When the (110) surface of MnZn in Pm-3m (6.2 Å film) is calculated with GGA-PBEsol, the specific surface energy is 1.90 J m-2.